Simulation summary

Q: What does r2SCAN meta-GGA give for intermetallic Hf6CoBi2 in P-62m, hexagonal?
A: The mean phonon frequency (Hf) is 109 cm-1, the mean phonon frequency (Co) is 165 cm-1 and the mean phonon frequency (Bi) is 111 cm-1.

Task: estimate the r2SCAN meta-GGA result for yttrium platinum nitride (Y2PtN2) in I4/mmm, tetragonal.
Answer: mean phonon frequency 280 cm-1, Debye temperature of the mean phonon frequency 537 K, widest phonon gap 25 cm-1, zero point energy 52.0 meV/atom and isochoric specific heat at 298 K 0.260 J/(g K)

Q: What does r2SCAN meta-GGA give for spinel CdIn2O4?
A: The mean phonon frequency (Cd) is 127 cm-1, the mean phonon frequency (In) is 175 cm-1 and the mean phonon frequency (O) is 421 cm-1.

Q: What does r2SCAN meta-GGA give for manganese aluminum silicide (Mn2AlSi) in I4/mmm, tetragonal?
A: The mean phonon frequency (Mn) is 203 cm-1, the mean phonon frequency (Al) is 302 cm-1 and the mean phonon frequency (Si) is 274 cm-1.

Task: estimate the r2SCAN+U result for Ba2Co2ClF7 in P21/m, monoclinic.
Answer: mean phonon frequency (Ba) 96 cm-1, mean phonon frequency (Co) 216 cm-1, mean phonon frequency (Cl) 161 cm-1 and mean phonon frequency (F) 256 cm-1

Task: estimate the r2SCAN+rVV10 result for bismuth indium telluride (BiInTe2) in R3m, rhombohedral.
Answer: mean phonon frequency 71 cm-1, Debye temperature of the mean phonon frequency 137 K, widest phonon gap 0 cm-1, zero point energy 13.3 meV/atom and isochoric specific heat at 298 K 0.170 J/(g K)

Task: estimate the r2SCAN+rVV10 result for C5H5ClCuN2O3 in C2/c.
Answer: mean phonon frequency (Cu) 200 cm-1, mean phonon frequency (C) 897 cm-1, mean phonon frequency (O) 460 cm-1, mean phonon frequency (N) 760 cm-1, mean phonon frequency (H) 1683 cm-1 and mean phonon frequency (Cl) 155 cm-1

Q: What does r2SCAN+U give for Ca2AlWO6 in P21/c?
A: The mean phonon frequency (Ca) is 211 cm-1, the mean phonon frequency (Al) is 401 cm-1, the mean phonon frequency (W) is 196 cm-1 and the mean phonon frequency (O) is 446 cm-1.

Task: estimate the r2SCAN meta-GGA result for Ca2NH in Fd-3m, cubic.
Answer: mean phonon frequency (Ca) 214 cm-1, mean phonon frequency (N) 385 cm-1 and mean phonon frequency (H) 667 cm-1

Task: estimate the r2SCAN+U result for copper cobalt iron fluoride (CuCoFeF6) in P42nm, tetragonal.
Answer: mean phonon frequency (Cu) 194 cm-1, mean phonon frequency (Co) 218 cm-1, mean phonon frequency (Fe) 223 cm-1 and mean phonon frequency (F) 277 cm-1

Q: What does r2SCAN meta-GGA give for MgGeAs2 in I-42d, tetragonal?
A: The mean phonon frequency (Mg) is 243 cm-1, the mean phonon frequency (Ge) is 188 cm-1 and the mean phonon frequency (As) is 165 cm-1.

Q: What does r2SCAN+rVV10 give for AsOF3 in P1, triclinic?
A: The mean phonon frequency (As) is 329 cm-1, the mean phonon frequency (O) is 510 cm-1 and the mean phonon frequency (F) is 357 cm-1.

Task: estimate the r2SCAN meta-GGA result for LaSn2 in Cmmm.
Answer: mean phonon frequency (La) 106 cm-1 and mean phonon frequency (Sn) 90 cm-1

Q: What does r2SCAN+rVV10 give for rock-salt KBr in Fm-3m, cubic?
A: The mean phonon frequency (K) is 115 cm-1 and the mean phonon frequency (Br) is 78 cm-1.

Task: estimate the r2SCAN+rVV10 result for rhombohedral SbI3 in R-3, rhombohedral.
Answer: mean phonon frequency (Sb) 97 cm-1 and mean phonon frequency (I) 71 cm-1

Task: estimate the r2SCAN+rVV10 result for Ag2ZnSiTe4 in I-4, tetragonal.
Answer: mean phonon frequency (Ag) 80 cm-1, mean phonon frequency (Zn) 137 cm-1, mean phonon frequency (Si) 314 cm-1 and mean phonon frequency (Te) 112 cm-1

Q: What does r2SCAN+rVV10 give for intermetallic Sr2Bi in I4/mmm, tetragonal?
A: The mean phonon frequency is 82 cm-1, the Debye temperature of the mean phonon frequency is 158 K, the widest phonon gap is 0 cm-1, the zero point energy is 15.3 meV/atom and the isochoric specific heat at 298 K is 0.192 J/(g K).

Task: estimate the r2SCAN+U result for Ba4MnSb3O12 in Im-3m, cubic.
Answer: mean phonon frequency 262 cm-1, Debye temperature of the mean phonon frequency 502 K, widest phonon gap 43 cm-1, zero point energy 48.7 meV/atom and isochoric specific heat at 298 K 0.368 J/(g K)

Q: What does r2SCAN meta-GGA give for lithium tungsten nitride (Li6WN4) in P42/nmc, tetragonal?
A: The mean phonon frequency (Li) is 431 cm-1, the mean phonon frequency (W) is 201 cm-1 and the mean phonon frequency (N) is 515 cm-1.

Q: What does r2SCAN meta-GGA give for Ag3Fe(CN)6 in P-31m, trigonal?
A: The mean phonon frequency (Ag) is 94 cm-1, the mean phonon frequency (Fe) is 341 cm-1, the mean phonon frequency (C) is 713 cm-1 and the mean phonon frequency (N) is 552 cm-1.

Task: estimate the r2SCAN meta-GGA result for CaZn2(O2)(PO4)2 in C2/c.
Answer: mean phonon frequency (Ca) 207 cm-1, mean phonon frequency (Zn) 185 cm-1, mean phonon frequency (P) 643 cm-1 and mean phonon frequency (O) 476 cm-1

Task: estimate the r2SCAN+rVV10 result for ordered Sr0.375Ca0.625Te in R-3m, rhombohedral.
Answer: mean phonon frequency (Sr) 112 cm-1, mean phonon frequency (Ca) 154 cm-1 and mean phonon frequency (Te) 92 cm-1

Q: What does r2SCAN meta-GGA give for BaSr2GaO4F in I4/mcm, tetragonal?
A: The mean phonon frequency (Ba) is 100 cm-1, the mean phonon frequency (Sr) is 152 cm-1, the mean phonon frequency (Ga) is 255 cm-1, the mean phonon frequency (O) is 363 cm-1 and the mean phonon frequency (F) is 244 cm-1.

Task: estimate the r2SCAN meta-GGA result for delafossite AgAlO2 in R-3m, rhombohedral.
Answer: mean phonon frequency (Ag) 139 cm-1, mean phonon frequency (Al) 416 cm-1 and mean phonon frequency (O) 504 cm-1